Simulation summary

| Crystal | Space group | Case | observed | Method | Result |
|---|---|---|---|---|---|
| CsHf2(AsO4)3 | R-3c, rhombohedral | - | - | r2SCAN+rVV10 | crystal elongation from the Wulff construction 1.14; flatness of the equilibrium crystal shape 1; surface area fraction of the dominant form on the equilibrium crystal shape 85 %; Wulff-shape surface energy Σγ_hkl A_hkl/ΣA_hkl 0.86 J m⁻²; formation energy of a 5 nm nanoparticle -2.227 eV/atom; ECS sphericity 0.85 |
| PbSnTe2 | P4/mmm, tetragonal | - | - | HSEsol | formation energy from the elements -0.4 eV/atom |
| Bi8Al7Cr(BO3)16 | P1, triclinic | - | - | r2SCAN meta-GGA | formation energy from the elements -2.4 eV/atom |
| Ni4TiGeO8 | F-43m, cubic | - | - | r2SCAN meta-GGA | formation energy from the elements -1.8 eV/atom |
| Mg4ZrTi5O16 | P1, triclinic | spin polarization neglected | - | r2SCANh | cell volume per atom 11 A^3/atom |
| Fe11Ir5 | P4/mmm, tetragonal | double counting: fixed, kelvin: 600 | - | r2SCAN+DMFT at 600 K with a fixed double counting | magnetic-ion PDOS normalized to the total DOS at the poorer DMFT gap edge (0 when the gap is absent or determined by a wide band) 0.00 % |
| Na5TlF8 | I-4, tetragonal | - | - | HSE06 hybrid DFT | calculated min. direct gap 5.36 eV |
| Na3U4O12 | Im-3, cubic | - | - | r2SCAN meta-GGA | formation energy from the elements -3.2 eV/atom |
| Sc5Se7 | C2/m | - | - | r2SCAN meta-GGA | crystal elongation from the Wulff construction 1.01; flatness of the equilibrium crystal shape 1.32; surface area fraction of the dominant form on the equilibrium crystal shape 51 %; Wulff-shape surface energy Σγ_hkl A_hkl/ΣA_hkl 0.489 J m⁻²; formation energy of a 5 nm nanoparticle -1.804 eV/atom; ECS sphericity 0.85 |
| Y17BiIr6O36 | P1, triclinic | - | - | r2SCANh | calculated band-gap energy (incl. SOC) 2.72 eV; theoretical density 6.99 g cm⁻³; decomposition energy (negative if stable) 66 meV atom⁻¹ |
| NaAlTe2 | I-42d | - | - | HSE06 hybrid DFT | calculated min. direct gap 3.13 eV; theoretical density 3.72 g cm⁻³; decomposition energy (negative if stable) -10 meV atom⁻¹ |
| MgCoAl4 | Pmma | (001) surface, no spin | - | r2SCAN meta-GGA | E_vac − EF 3.8 eV |
| Sc3TeS | P21/m, monoclinic | - | - | HSE06 hybrid DFT | calculated VBM–CBM gap 0.0 eV |
| Zr4BN3(100) surface | Pm-3m, cubic | - | - | r2SCAN meta-GGA | r2SCAN E_ads(N2, molecular) -0.34 eV |
| Ba2Zr3Nb4O18 | P21/c, monoclinic | - | - | r2SCAN meta-GGA | net magnetic moment μ 0.0 μB/atom |
| Sn7SiO8(SO4)8 | P-1 | - | - | r2SCANh | cell volume per atom 13 A^3/atom |
| ordered Cd0.25Zn0.75Se(210) surface | Pmn21, orthorhombic | - | - | r2SCAN+rVV10 | surface energy 0.5 J m⁻² |
| CsCa(CO3)F | P-62m | - | - | r2SCAN meta-GGA | modulus of rigidity (G) 28 GPa; Young's modulus of elasticity 72 GPa |
| ordered Ga0.75Al0.25P | I-42m, tetragonal | Co_Al center | - | r2SCAN, against HSE06's band edges | EC − ED 2.04 eV; acceptor ionisation energy (EA − EV) 0.66 eV; depth of the defect's deepest level from the nearer band edge 0.66 eV |
| Hf3ZnN | Cmcm, orthorhombic | - | - | r2SCAN meta-GGA | bulk modulus B0 162 GPa |
| Sr4CaO5 | C2/m | - | - | r2SCAN meta-GGA | bulk modulus B0 96 GPa |
| AlNbBr8 | Cmcm, orthorhombic | - | - | r2SCAN+rVV10 | cell volume per atom 32 A^3/atom |
| Ba3Ir(CN)3 | P63/m, hexagonal | - | - | r2SCAN meta-GGA | calculated VBM–CBM gap 0.7 eV |
| Lu6WO12 | R-3, rhombohedral | - | - | r2SCAN meta-GGA | cell volume per atom 13 A^3/atom |
| Ag5Se3 | P-1, triclinic | - | - | r2SCAN+rVV10 | net magnetic moment μ 0.0 μB/atom |
| La2CoO4 | P42/ncm, tetragonal | - | La2CoO4 (Cmce): ordered moment 2.9 μB (for Co) | r2SCAN meta-GGA | maximum atomic magnetic moment μ_max 2.38 Bohr magnetons; saturation magnetic polarisation Js 0.00 T; energy gain of the FM state over the most stable alternative spin configuration -101 meV per magnetic atom |
| Co7IrPd24 | Pm-3m, cubic | - | - | r2SCAN meta-GGA | theoretical density 11.44 g cm⁻³; decomposition energy (negative if stable) 37 meV atom⁻¹; cohesion energy 4.32 eV/atom; density of states at the Fermi level 0.76 per eV per atom |
| AsTeSe4(11-1) surface | C2/m, monoclinic | - | - | r2SCAN+D4 | surface energy 0.2 J m⁻² |
| Ge3Sb4O12 | I-43d, cubic | - | - | r2SCAN+rVV10 | cell volume per atom 15 A^3/atom |
| TmZnAl | P63/mmc, hexagonal | - | - | r2SCAN meta-GGA | theoretical density 7.34 g cm⁻³; decomposition energy (negative if stable) 16 meV atom⁻¹; density of states at the Fermi level 0.60 per eV per atom |
| CaMo2O4 | Fd-3m | - | - | r2SCAN+U | maximum atomic magnetic moment μ_max 1.77 Bohr magnetons; saturation magnetic polarisation Js 0.00 T; energy gain of the FM state over the most stable alternative spin configuration -81 meV per magnetic atom |
| Zr3Ta2C5 | R-3m, rhombohedral | - | - | r2SCAN, for its lowest face | γs 1.63 J m⁻²; Φ 3.43 eV |